Simulation summary

## TiVAl (I4mm), cell parameters taken from CoVAl
DFT (r2SCAN) results
density of states within about 0.2 eV of the Fermi level: 1.000 states/eV per atom
mean Fermi velocity: 2.304 10⁵ m/s
spin polarisation near the Fermi level: 46.84 %
largest spin moment on one atom: 0.603 μB

## MgInSnBi (P4mm)
DFT (r2SCAN) results
volume: 27.1 Å³/atom